{"compound": "D019 Fe3Ga", "space_group": "P63/mmc", "system": "+0.8% biaxial strain in the (10-10) plane", "method": "PBEsol+DMFT", "long-time d-shell moment in the paramagnet (maximum over sites) [μB]": 1.582, "largest instantaneous d-shell moment m_inst [μB]": 2.230}
{"compound": "KNaBa2Br6", "space_group": "R3", "system": "+0.75% biaxial strain in the (0001) plane", "method": "GW (G0W0 from r2SCAN)", "calculated smallest valence-to-conduction band gap at the same k-point [eV]": 7.077}